crystal & space group & case & method & remark & charge-state transition level (0/+) referenced to the VBM [eV] & charge-state transition level (0/+) under the CBM [eV] \\
\hline
CsErZnSe$_{3}$ & Cmcm & Er-on-Zn antisite & HSE06 & further charges may be stable; 4f levels left out & 2.58 & 0.47 \\